First-principles data

We ran DFT (r2SCAN) on Y₃PtAu₂In₃ in P6̄2m and found that its elastic constant (C11) is 164 GPa, its elastic constant (C12) is 62.8 GPa, its elastic constant (C13) is 80.7 GPa, its elastic constant (C33) is 123 GPa and its elastic constant (C44) is 62.5 GPa.
When Zr5O2N in C2/c is calculated with DFT (r2SCAN), the elastic constant (C11) is 323 GPa, the elastic constant (C12) is 111 GPa, the elastic constant (C13) is 117 GPa, the elastic constant (C22) is 337 GPa, the elastic constant (C23) is 102 GPa and the elastic constant (C33) is 325 GPa.
When Ru₂PdZn₉ in P4/mmm is calculated with DFT (r2SCAN), the elastic constant (C11) is 168 GPa, the elastic constant (C12) is 153 GPa, the elastic constant (C13) is 125 GPa, the elastic constant (C33) is 180 GPa, the elastic constant (C44) is 66.2 GPa and the elastic constant (C66) is 95.5 GPa.
We ran DFT (r2SCAN) on Mg₄VN₄ in P1̄ and found that its elastic constant (C24) is -7.3 GPa, its elastic constant (C25) is -3.0 GPa, its elastic constant (C26) is -6.1 GPa, its elastic constant (C34) is 5.8 GPa, its elastic constant (C35) is -2.8 GPa and its elastic constant (C36) is 22.9 GPa.
When VCrIrPt in Pmmm is calculated with DFT (r2SCAN), the elastic constant (C44) is 199 GPa, the elastic constant (C55) is 172 GPa and the elastic constant (C66) is 150 GPa.
We ran DFT (r2SCAN) on NiRhPt₂ in P4/mmm and found that its elastic constant (C11) is 408 GPa, its elastic constant (C12) is 149 GPa, its elastic constant (C13) is 194 GPa, its elastic constant (C33) is 304 GPa, its elastic constant (C44) is 139 GPa and its elastic constant (C66) is 81.9 GPa.
When Pt₃GaSi₂ in P2₁/m is calculated with DFT (r2SCAN), the elastic constant (C46) is -9.1 GPa.
We ran r²SCAN+rVV10 on MnN₂S₂ in P1̄ and found that its elastic constant (C11) is 92.0 GPa, its elastic constant (C12) is 15.1 GPa, its elastic constant (C13) is 5.9 GPa, its elastic constant (C22) is 84.7 GPa, its elastic constant (C23) is 4.7 GPa and its elastic constant (C33) is 15.8 GPa.
When Pr₄C₂Cl₅ in Immm is calculated with DFT (r2SCAN), the elastic constant (C11) is 86.1 GPa, the elastic constant (C12) is 38.7 GPa, the elastic constant (C13) is 4.3 GPa, the elastic constant (C22) is 85.0 GPa, the elastic constant (C23) is 13.2 GPa and the elastic constant (C33) is 81.8 GPa.
When La₆Ag₅Al in Cmmm is calculated with DFT (r2SCAN), the elastic constant (C44) is 22.2 GPa, the elastic constant (C55) is 26.0 GPa and the elastic constant (C66) is 10.9 GPa.
We ran DFT (r2SCAN) on Ti₂TaC₃ in Pnma and found that its elastic constant (C11) is 579 GPa, its elastic constant (C12) is 130 GPa, its elastic constant (C13) is 160 GPa, its elastic constant (C22) is 618 GPa, its elastic constant (C23) is 131 GPa and its elastic constant (C33) is 577 GPa.
We ran DFT (r2SCAN) on Ta₆CrMn₅ in Cmmm and found that its elastic constant (C11) is 397 GPa, its elastic constant (C12) is 213 GPa, its elastic constant (C13) is 133 GPa, its elastic constant (C22) is 393 GPa, its elastic constant (C23) is 134 GPa and its elastic constant (C33) is 475 GPa.
We ran DFT (r2SCAN) on Hf₄C₂O in C2/m and found that its elastic constant (C44) is 124 GPa, its elastic constant (C55) is 106 GPa, its elastic constant (C66) is 140 GPa, its elastic constant (C15) is 32.0 GPa, its elastic constant (C25) is -24.0 GPa and its elastic constant (C35) is -37.3 GPa.
When Na2PtS2 in Cmc21 is calculated with DFT (r2SCAN), the elastic constant (C44) is 22.2 GPa, the elastic constant (C55) is 10.1 GPa and the elastic constant (C66) is 16.6 GPa.
We ran DFT (r2SCAN) on GeTe2O6 in C2/c and found that its elastic constant (C44) is 11.3 GPa, its elastic constant (C55) is 23.6 GPa, its elastic constant (C66) is 18.5 GPa, its elastic constant (C15) is 24.0 GPa, its elastic constant (C25) is 7.8 GPa and its elastic constant (C35) is 7.1 GPa.
When Ca₅Pt₂ in C2/c is calculated with DFT (r2SCAN), the elastic constant (C44) is 25.6 GPa, the elastic constant (C55) is 24.9 GPa, the elastic constant (C66) is 14.5 GPa, the elastic constant (C15) is 0.7 GPa, the elastic constant (C25) is -3.1 GPa and the elastic constant (C35) is -2.6 GPa.
We ran DFT (r2SCAN) on Sc₂NiIrGa₄ in Amm2 and found that its elastic constant (C11) is 157 GPa, its elastic constant (C12) is 120 GPa, its elastic constant (C13) is 86.1 GPa, its elastic constant (C22) is 207 GPa, its elastic constant (C23) is 86.7 GPa and its elastic constant (C33) is 199 GPa.
When Ti₃GaN in Cmcm is calculated with DFT (r2SCAN), the elastic constant (C44) is 109 GPa, the elastic constant (C55) is 132 GPa and the elastic constant (C66) is 147 GPa.
When MgS in P6₃mc is calculated with DFT (r2SCAN), the elastic constant (C11) is 90.6 GPa, the elastic constant (C12) is 49.9 GPa, the elastic constant (C13) is 40.4 GPa, the elastic constant (C33) is 95.8 GPa and the elastic constant (C44) is 19.0 GPa.
We ran r²SCAN+U+rVV10 on BaMnSn₂F₈ in P1̄ and found that its elastic constant (C24) is 5.9 GPa, its elastic constant (C25) is -6.4 GPa, its elastic constant (C26) is -2.4 GPa, its elastic constant (C34) is -4.2 GPa, its elastic constant (C35) is -12.6 GPa and its elastic constant (C36) is 3.8 GPa.
We ran DFT (r2SCAN) on YTa₂Fe₉ in R3̄m and found that its elastic constant (C11) is 302 GPa, its elastic constant (C12) is 97.8 GPa, its elastic constant (C13) is 93.9 GPa, its elastic constant (C33) is 307 GPa, its elastic constant (C44) is 85.5 GPa and its elastic constant (C14) is 11.9 GPa.
We ran DFT (r2SCAN) on K₂BeO₂ in P2₁/c and found that its elastic constant (C44) is 22.1 GPa, its elastic constant (C55) is 10.4 GPa, its elastic constant (C66) is 13.4 GPa, its elastic constant (C15) is -2.9 GPa, its elastic constant (C25) is -6.7 GPa and its elastic constant (C35) is -3.1 GPa.
We ran r²SCAN+rVV10 on Sn₅PSe₄ in I4/mmm and found that its elastic constant (C11) is 99.7 GPa, its elastic constant (C12) is 65.3 GPa, its elastic constant (C13) is 12.4 GPa, its elastic constant (C33) is 112 GPa, its elastic constant (C44) is 11.8 GPa and its elastic constant (C66) is 58.7 GPa.
When Y₄PTe₂S in P2/m is calculated with r²SCAN+rVV10, the elastic constant (C11) is 142 GPa, the elastic constant (C12) is 37.8 GPa, the elastic constant (C13) is 55.0 GPa, the elastic constant (C22) is 144 GPa, the elastic constant (C23) is 55.3 GPa and the elastic constant (C33) is 133 GPa.